{"formula": "In3AsSb2", "sg": "Cm", "case": "Te substituting for Sb (next to 5 In and 1 Sb), 1 in 8", "xc": "r2SCAN", "average DOS within approximately ±0.4 eV of the Fermi level [states/eV per atom]": 0.324}
{"formula": "OsRuRh8", "sg": "P2/m", "xc": "LDA", "average DOS within approximately ±0.4 eV of the Fermi level [states/eV per atom]": 1.203, "mixing enthalpy with respect to R-3m RuRh4 and R-3m OsRh4 [meV atom⁻¹]": -2.065}